Mg2Rh5B4 in Fmmm, no. 69, N at the B position (N_B), doped with 25% nitrogen by DFT-PBEsol → electronic DOS in a window of about ±0.4 eV centered on the Fermi energy 0.349 states/eV per atom
CuAl4 in I4/mmm, no. 139 by DFT (LDA) → electronic DOS in a window of about ±0.4 eV centered on the Fermi energy 0.342 states/eV per atom
Ti5V3C4 in Cm, no. 8, neutral C-site vacancy (v_C) (site 4 of 4), supercell of 36 atoms by DFT-PBEsol → electronic DOS in a window of about ±0.4 eV centered on the Fermi energy 0.759 states/eV per atom
ZrNi4Ag in F-43m, no. 216, Cu at the Ag position (Cu_Ag), substitution level 1/4 by AM05 → electronic DOS in a window of about ±0.4 eV centered on the Fermi energy 0.774 states/eV per atom
Zr7CN6 in C2/m, no. 12, neutral Zr-site vacancy (V_Zr) (site 1 of 4), supercell of 42 atoms by DFT-PBEsol → electronic DOS in a window of about ±0.4 eV centered on the Fermi energy 0.269 states/eV per atom
W3ReSSe7 in P1, Mo substituting for W (next to 2 S and 4 Se), 1 in 6 by r2SCAN+D3(BJ) (remark: doubtful: the cells may differ in a second way, such as a distortion that only some of them made, so their differences needn't come from the stated change) → electronic DOS in a window of about ±0.4 eV centered on the Fermi energy 0.167 states/eV per atom
Na2LiAu3 in P6_3/mmc, no. 194, Ag at the Na position (Ag_Na), substitution level 1/12 by hybrid DFT (HSE06) → electronic DOS in a window of about ±0.4 eV centered on the Fermi energy 0.219 states/eV per atom
Ru10SiGe in C2/m by DFT (r2SCAN) → electronic DOS in a window of about ±0.4 eV centered on the Fermi energy 1.016 states/eV per atom, energy relative to the composition-weighted average of Ru5Ge and Ru5Si in their Cmmm forms 1.705 meV/atom
ordered Zr1.5Ti1.5Sn in Pm, no. 6 by BEEF-vdW → electronic DOS in a window of about ±0.4 eV centered on the Fermi energy 1.089 states/eV per atom, energy relative to the composition-weighted average of Ti3Sn and Zr3Sn in their Pmmn forms 30.29 meV/atom
Na2TcI6 in R-3, no. 148, Br at the I position (Br_I), substitution level 1/24 by rVV10 → electronic DOS in a window of about ±0.4 eV centered on the Fermi energy 0.844 states/eV per atom
Sc4GeS2 in P2_1/m, no. 11, Al at the Ge position (Al_Ge), substitution level 1/4 by r2SCAN+rVV10 → electronic DOS in a window of about ±0.4 eV centered on the Fermi energy 0.605 states/eV per atom
Ba2Nb5O9 in P4/mmm, Cs substituting for Ba, 1 in 4 by hybrid DFT (HSE06) → electronic DOS in a window of about ±0.4 eV centered on the Fermi energy 0.113 states/eV per atom
NbTi3O8 in Pmm2, no. 25, neutral Ti-site vacancy (V_Ti) (site 3 of 3), supercell of 24 atoms by vdW-DF3-opt2 → electronic DOS in a window of about ±0.4 eV centered on the Fermi energy 0.393 states/eV per atom
Ti3Se4 in P63/m, I substituting for Se (4-fold site), 1 in 16 by HSE12 → electronic DOS in a window of about ±0.4 eV centered on the Fermi energy 0.302 states/eV per atom
RuI3 in P63/mcm, neutral I interstitial, 24-atom cell by r2SCAN+rVV10 (remark: doubtful: the cells may differ in a second way, such as a distortion that only some of them made, so their differences needn't come from the stated change) → electronic DOS in a window of about ±0.4 eV centered on the Fermi energy 0.452 states/eV per atom
Sc4Ag2CuAl in R-3m, neutral Sc vacancy (8-fold site), 32-atom cell by WC → electronic DOS in a window of about ±0.4 eV centered on the Fermi energy 0.898 states/eV per atom